Computed values

## 4H-CSi (P63mc, #186), chlorine at the carbon position complexed with vanadium at the silicon position, 4H polytype, charge 0, spin 1, on the quasi-cubic site of C and the quasi-cubic site of Si, about Cs symmetry, nucleus: C with 4 Si at 1.87 to 1.89 Å, 4.04 Å from the atom with the most spin, mean of 4 alike
DD-PBE0 on HSE06 geometries results
A_iso(¹³C): 3.35 MHz
dipolar part of the ¹³C hyperfine interaction, (A∥ − A_iso)/2: 0.50 MHz
N↑ − N↓ in the atom's Voronoi cell: 0.007 electrons